## Sc2CH2 (P-3m1, #164)
HSE06+D3(BJ) results
lowest zone-center optical phonon frequency (negative if imaginary): 230.1 cm⁻¹